Simulation summary

sapphire (Al2O3), zirconium-zirconium pair (Zr_Al–Zr_Al), charge -1, spin 1/2, about Ci symmetry, nucleus: Al with 6 O at 1.74 to 2.05 Å, 3.33 Å from the atom with the most spin, mean of 2 alike; DD-PBE0 on HSE06 geometries; e²qQ/h of ²⁷Al -10.3 MHz; spin-up minus spin-down electron count in the atom's Voronoi cell 0.003 electrons
wurtzite AlN (space group P63mc, no. 186), sulfur-carbon pair (S_N–C_N), charge +1, spin 1/2, about Cs symmetry, nucleus: Al with 3 N at 1.87 to 1.89 Å and 1 C at 2.03 Å, 2.03 Å from the atom with the most spin; HSE06; e²qQ/h of ²⁷Al 9.30 MHz; η 0.14; spin-up minus spin-down electron count in the atom's Voronoi cell 0.071 electrons; local s-channel spin population (PAW-sphere projection) 0.006 electrons; net p-electron spin within the atom's projector augmented-wave sphere 0.033 electrons; d-projected spin magnetization within the atom's PAW sphere 0.014 electrons